[r2SCAN] CsFeF4 (space group P4/nmm, #129) (remark: not the ground state): E_form = -2.81 eV atom⁻¹
[r2SCAN+D3(BJ)-ATM] BaAgGa3 (space group I4mm, #107): E_form = -0.41 eV atom⁻¹
[r2SCAN] Zr5Ru4Ni (space group P4/mmm, #123): E_form = -0.64 eV atom⁻¹
[LAK] La4Pd3Rh (space group Cm, #8) (remark: doubtful: it includes the strain energy of another functional's geometry): E_form = -0.79 eV atom⁻¹
[r2SCAN] La2Y6Ag3Au (space group I4mm): E_form = -0.31 eV atom⁻¹
[HSE06] Y3CuAl5 (space group P-62m) (remark: doubtful: it includes the strain energy of another functional's geometry): E_form = -0.57 eV atom⁻¹
[PBEsol] Mo4AlSi3Ge4 (space group Imm2, #44): E_form = -0.38 eV atom⁻¹
[SevenNet-l3i5 (machine-learned potential)] PdNi4 (space group I4/m): E_form = 0.02 eV atom⁻¹
[N12] Zr2TaGe2 (space group P4/mbm) (remark: doubtful: it includes the strain energy of another functional's geometry): E_form = -0.88 eV atom⁻¹
[PBEsol] BaIn2O4 (space group P21/m): E_form = -2.02 eV atom⁻¹
[PET-OMat-S (machine-learned potential)] TiNb2Mn3 (space group P4/mmm, #123): E_form = -0.21 eV atom⁻¹
[r2SCAN] MgCdZn4O6 (space group C2/m, #12): E_form = -1.72 eV atom⁻¹
[PBEsol+D3(BJ)] SrTeF6 (space group C2/m) (remark: doubtful: it includes the strain energy of another functional's geometry): E_form = -2.77 eV atom⁻¹
[HSE06] Ti3GaO (space group Cmcm, #63) (remark: doubtful: it includes the strain energy of another functional's geometry): E_form = -1.39 eV atom⁻¹
[PBEsol] Ti2NbCN2 (space group I4mm, #107): E_form = -1.41 eV atom⁻¹
[PET-OMat-S (machine-learned potential)] NbMn4P2 (space group P42/mnm, #136): E_form = -0.61 eV atom⁻¹